Simulation summary

- amorphous InGaZnO4 (cooled at 270 K/ps), O atom (bonded to 1 In, 1 Ga and 1 Zn; 2.83 Å from the defect) at an O vacancy (charge +2; the missing O was bonded to 2 In and 1 Zn; nearest metals Zn at 2.0 Å, In at 2.5 Å, In at 2.6 Å, Zn at 2.8 Å and Zn at 3.0 Å): r²SCAN (remark: such values missed their lab check; a learned potential made the glass; includes a lasting rearrangement of the glass) oxygen-17 quadrupolar coupling C_Q 5.83 MHz, EFG tensor asymmetry 0.28